Calculated properties

[DSH] RbCsSc2S4 (No. 187): calculated smallest valence-to-conduction band gap at the same k-point = 4.321 eV